formula	symmetry	functional	result
orthorhombic Hf₂GaAl₅	Pbam	r²SCAN	Ga-site Vzz 6.79 ×10²¹ V/m²; EFG asymmetry (Ga) 0.03; Ga NQCC (absolute value) 28.1 MHz; highest zero-field quadrupole resonance frequency of the Ga nuclei 14.0 MHz
orthorhombic Ba₃Zn₃Si₂	Cmcm	r²SCAN	Si-site Vzz 2.64 ×10²¹ V/m²; EFG asymmetry (Si) 0.38